Calculated properties

V_Si near the interface of HfO2-capped SiO2 on Si(001), 4.4 Å into the Si from interface 1, the upper (001) face of Si against SiO2, at a site bonded to 4 Si by HSE06 (remark: one site in one model; a nearby site is lower; a lower state of another sort isn't counted; a broken-symmetry spin state; this method missed its lab check) -> effective electron correlation energy, U_eff, of the defect in charge state 0 0.50 eV
gaseous AlMe(NiPr2), name: (diisopropylamido)(methyl)aluminium by binary-encounter-Bethe (BEB) theory on Hartree-Fock orbitals with an ωB97M-V threshold (remark: this method missed its lab check) -> peak total electron-impact ionisation cross-section 24.3 Å²
bare Ir(111), ordered monolayer of the amine C10H6F17N (R-NH2 → RNH2*, R = 1H,1H,2H,2H-perfluorodecyl), 2.62 molecules per nm², 1 per cell by BEEF-vdW on rev-vdW-DF2 geometries (remark: not checked against measurements) -> work function of the bare surface 5.72 eV
beta-gallium sesquioxide (C2/m), Fe_Ga-Ge_Ga, charge 0, spin 2, on the Ga site with 4 O at a mean 1.84 Å and the Ga site with 6 O at a mean 2.00 Å, about C1 symmetry, nucleus: Ga with 4 O at 1.81 to 1.86 Å, 3.36 Å from the atom with the most spin by r2SCAN on HSE06 geometries (remark: the isotropic part lacks core polarization; in a test radical the isotropic part was over 25% off the all-electron value) -> Fermi contact term for ⁶⁹Ga 12.1 MHz, dipolar hyperfine coupling T(⁶⁹Ga) (A∥ = A_iso + 2T) 0.66 MHz
zirconium (Zr) (P6_3/mmc), interstitial Cr (Cr_i) diffusion by r²SCAN -> Cr magnetic moment at the saddle point 0 Bohr magnetons, saddle-point relaxation volume 13.3 Å^3, minimum Cr-Zr distance at the transition state 2.44 Å
amorphous Si3N4 surface carrying 4.3 × 10¹⁴ NH2/cm² and 4.3 × 10¹⁴ NH/cm², gain peak (mostly the symmetric C-H stretch of CH3 bonded to Si) in the infrared difference spectrum (after less before, reacting groups only, field normal to the surface, 20 cm-1 line width) of the step N-H* + SiMe3(NMe2) → N-SiMe3* + HNMe2, 1.2 nm² cell by r2SCAN+rVV10 (remark: such values missed their lab check in r2SCAN+rVV10; one small patch, and a learned potential made the glass; the product may have lower forms) -> harmonic frequency 3005 1/cm
dissociation of adsorbed CH2CHCH2 into adsorbed CH2CHCH and H on Pt(111) by optB88-vdW//rev-vdW-DF2 (remark: not checked against measurements) -> ΔE_rxn (species adsorbed separately) 0.25 eV
Si2H6* → 2 SiH3* step on MoSi2(112) (tetragonal, Si-terminated) at an F precoverage of 16.9 atoms per nm², 1.24 nm² cell by RPBE//rev-vdW-DF2 (remark: the layer has a lower arrangement that the search missed; the surface itself rearranges; the layer rearranges into a higher form than its reference, and a lower one may exist; may include a further rebuilding of the surface; only an estimate, as no saddle converged; it binds differently on the clean surface) -> ETS(covered) − ETS(clean), both relative to the gas phase 3.35 eV
OH-functionalized amorphous SiO2 at 4.1 OH/nm², etch step (*O)SiF3 + HF(g) + MeOH(g) → *OH + CH3OH(g) + SiF4(g) (HF breaking the last Si-O back bond, with MeOH as the proton's relay; once the site has reacted with 2 HF), at the Si that starts bonded to F at 1.56, F at 1.57, F at 1.57 and O at 1.60 Å, whose 1.60 Å bond breaks, 1.45 nm² cell by r2SCAN+rVV10 (remark: one patch of a glass that a learned potential made; one site of one small amorphous model; the surface is metastable, as it has a lower form) -> slab HOMO energy vs. vacuum before the reaction step -8.19 eV, lowest unoccupied level of the slab relative to the vacuum level before reaction -1.76 eV, E_HOMO − E_vac of the slab (after the step, any gaseous product desorbed) -7.73 eV, slab LUMO energy vs. vacuum after reaction, with any gas-phase product removed -1.67 eV
wurtzite gallium mononitride (P6_3mc), Mn_Ga-Sn_Ga, charge 0, spin 5/2, about C1 symmetry, nucleus: Mn with 4 N at 2.05 to 2.09 Å, part of the defect and with the most spin by r2SCAN on HSE06 geometries (remark: transition-metal guests' couplings missed their lab check; the orbital term is left out, and may be large) -> isotropic hyperfine constant a of ⁵⁵Mn -72.8 MHz, uniaxial hyperfine parameter b of manganese-55 (defined by A∥ = a + 2b) -0.67 MHz
amorphous indium gallium oxide with an atomic In:Ga ratio of 3:1, O atom (bonded to 3 In; 3.89 Å from the defect) at interstitial H (charge -1; as H on metal; nearest metals In at 1.8 Å, In at 1.9 Å, In at 2.9 Å, In at 3.2 Å and In at 3.3 Å) by LAK on r2SCAN geometries (remark: such values missed their lab check; a learned potential made the glass; usually not the lowest form at this charge) -> ¹⁷O QCC (C_Q) 4.36 MHz
Pd at the (10-11)[1-210] symmetric tilt grain boundary in hcp Ru, one solute atom per 0.66 nm² by GGA-PBEsol (remark: only its sign in r2SCAN was checked against measurements) -> free-surface minus interface segregation energy per solute atom (Rice-Wang, negative = embrittling), with the solute at its as-cleaved surface site -0.82 eV